Simulation summary

When Na₃(CO₃)Cl (space group R-3c, rhombohedral) is calculated with r²SCAN, the n-type DOS effective mass is 0.53 m₀, the CB effective density of states at room temperature is 9.7e+18 cm⁻³, the energy offset of the second conduction band from the first is 1.43 eV, the effective mass (holes) is 8.9 m₀, the m*_DOS,h is 7.1 m₀ and the effective density of states at the valence band edge at room temperature is 4.7e+20 cm⁻³. When Na₂TlHoBr₆ (space group R3, rhombohedral) is calculated with r2SCAN+rVV10, the n-type DOS effective mass is 8.6 m₀, the CB effective density of states at room temperature is 6.3e+20 cm⁻³, the energy offset of the second conduction band from the first is 0.01 eV, the effective mass (holes) is 3.6 m₀, the m*_DOS,h is 7.9 m₀ and the effective density of states at the valence band edge at room temperature is 5.6e+20 cm⁻³.